At the rSCAN level, hexagonal W2TaN3 [P-6m2] shows an electronic DOS in a window of about ±0.2 eV centered on the Fermi energy of 0.442 states/eV per atom. According to DFT (PBEsol), orthorhombic Fe5Co2Pd2Ni [Amm2] (+1% uniaxial strain along [100]) has an electronic DOS in a window of about ±0.2 eV centered on the Fermi energy of 0.855 states/eV per atom, a degree of spin polarisation around E_F of -64.79 %, a maximum site-projected spin moment of 2.788 μ_B, an E_strained − E_unstrained of 0.669 meV/atom and a uniaxial stress (+ tensile, − compressive) of 1.652 GPa. At the WC level, ZrTi2CoSi4 [Pm] shows an electronic DOS in a window of about ±0.2 eV centered on the Fermi energy of 0.594 states/eV per atom. At the DFT (PBE) level, tetragonal AgCuSn [I4/mmm] (+1% uniaxial strain along [110]) shows an electronic DOS in a window of about ±0.2 eV centered on the Fermi energy of 0.342 states/eV per atom, an E_strained − E_unstrained of 0.429 meV/atom and a uniaxial stress (+ tensile, − compressive) of 0.580 GPa. At the r2SCAN meta-GGA level, orthorhombic AgCo2Ni [Pmm2] (on the lattice of RhCo2Ni) shows an electronic DOS in a window of about ±0.2 eV centered on the Fermi energy of 0.849 states/eV per atom, a Fermi-surface average of v_F of 2.989 10⁵ m/s, a degree of spin polarisation around E_F of -68.24 % and a maximum site-projected spin moment of 1.972 μ_B. At the DFT (PBEsol) level, MoAl [Cmmm] shows an electronic DOS in a window of about ±0.2 eV centered on the Fermi energy of 0.553 states/eV per atom, a Fermi-surface average of v_F of 6.389 10⁵ m/s, a polycrystalline shear modulus in the Voigt-Reuss-Hill approximation of 85.41 GPa, an E_VRH of 222.6 GPa, a Poisson's ratio (Voigt–Reuss–Hill average) of 0.303 and a longitudinal acoustic velocity (polycrystalline average) of 6.670 km s⁻¹. At the DFT (PBE) level, trigonal MnHgS2 [P3m1] (on the lattice of CdHgS2) (remark: doubtful) shows an electronic DOS in a window of about ±0.2 eV centered on the Fermi energy of 0.018 states/eV per atom. According to revPBE, trigonal RuRhCo2 [P3m1] has an electronic DOS in a window of about ±0.2 eV centered on the Fermi energy of 1.046 states/eV per atom, a Fermi-surface average of v_F of 3.635 10⁵ m/s, a degree of spin polarisation around E_F of -7.99 % and a maximum site-projected spin moment of 1.719 μ_B. At the revTPSS level, RhCu2Al [P2/m] (on the lattice of NiCu2Al) shows an electronic DOS in a window of about ±0.2 eV centered on the Fermi energy of 0.379 states/eV per atom and a Fermi-surface average of v_F of 5.689 10⁵ m/s. At the r²SCAN+D4 level, monoclinic InCuH2O2 [C2] (at 12 GPa) shows an electronic DOS in a window of about ±0.2 eV centered on the Fermi energy of 0.096 states/eV per atom. According to r2SCAN meta-GGA, epsilon-TiH2 [I4/mmm] has an electronic DOS in a window of about ±0.2 eV centered on the Fermi energy of 0.335 states/eV per atom. At the DFT-LDA level, tetragonal BAlN2 [P4/mmm] (remark: doubtful) shows an electronic DOS in a window of about ±0.2 eV centered on the Fermi energy of 0.052 states/eV per atom. According to DFT (PBEsol), tetragonal Cd3BN3 [P4/mmm] has an electronic DOS in a window of about ±0.2 eV centered on the Fermi energy of 0.080 states/eV per atom. At the PBE+D3(BJ) level, AgNS2 [Imm2] (at 8 GPa) shows an electronic DOS in a window of about ±0.2 eV centered on the Fermi energy of 0.503 states/eV per atom and a Fermi-surface average of v_F of 4.029 10⁵ m/s. At the AM05 level, tetragonal PdZnAl4 [I422] shows an electronic DOS in a window of about ±0.2 eV centered on the Fermi energy of 0.361 states/eV per atom. At the DFT-LDA level, AgCu3Ni2Sn2 [Amm2] (+3% biaxial strain in the (010) plane) shows an electronic DOS in a window of about ±0.2 eV centered on the Fermi energy of 0.478 states/eV per atom. According to DFT (PBEsol), tetragonal FePdNi6 [P4/mmm] (+3% biaxial strain in the (001) plane) has an electronic DOS in a window of about ±0.2 eV centered on the Fermi energy of 1.186 states/eV per atom, a degree of spin polarisation around E_F of -68.13 %, a maximum site-projected spin moment of 2.797 μ_B, an E_strained − E_unstrained of 13.79 meV/atom and a mean biaxial stress (tension positive) of 6.396 GPa. At the GFN1-xTB (tight binding) level, orthorhombic PdB3P3 [Amm2] shows an electronic DOS in a window of about ±0.2 eV centered on the Fermi energy of 0.103 states/eV per atom. According to rev-vdW-DF2, cubic Pt [Fm-3m] has an electronic DOS in a window of about ±0.2 eV centered on the Fermi energy of 1.852 states/eV per atom, a Fermi-surface average of v_F of 4.159 10⁵ m/s, a polycrystalline shear modulus in the Voigt-Reuss-Hill approximation of 66.24 GPa, an E_VRH of 183.3 GPa, a second-order elastic constant C11 of 326.5 GPa and a second-order elastic constant C12 of 229.6 GPa. In the lab, it shows a shear modulus of 60.8 GPa (fcc (A1)), a Young's modulus of 172 GPa (in tension), a C11 of 347 GPa (fcc) and a C12 of 251 GPa (cubic, single crystal, 298 K). According to DFT-LDA, tetragonal NiCu3 [P4/mmm] has an electronic DOS in a window of about ±0.2 eV centered on the Fermi energy of 0.522 states/eV per atom and a Fermi-surface average of v_F of 5.278 10⁵ m/s. According to AM05, MgIn [P4/mmm] (+2% biaxial strain in the (110) plane, other dimensions held) has an electronic DOS in a window of about ±0.2 eV centered on the Fermi energy of 0.409 states/eV per atom, a Fermi-surface average of v_F of 12.80 10⁵ m/s, an E_strained − E_unstrained of 6.130 meV/atom and a mean biaxial stress (tension positive) of 1.992 GPa. At the r2SCAN meta-GGA level, PtAu [R-3m] shows an electronic DOS in a window of about ±0.2 eV centered on the Fermi energy of 0.529 states/eV per atom and a Fermi-surface average of v_F of 6.988 10⁵ m/s. At the DFT (PBE) level, tetragonal Rb2Sn2O5 [P4/mmm] (+1.2% uniaxial strain along [100]) shows an electronic DOS in a window of about ±0.2 eV centered on the Fermi energy of 0.103 states/eV per atom, an E_strained − E_unstrained of 0.450 meV/atom and a uniaxial stress (+ tensile, − compressive) of 0.799 GPa. At the r2SCAN meta-GGA level, hexagonal SiC [P6_3/mmc] shows an electronic DOS in a window of about ±0.2 eV centered on the Fermi energy of 0.072 states/eV per atom and an energy per atom referenced to form 1 in space group P63mc of 860.7 meV/atom.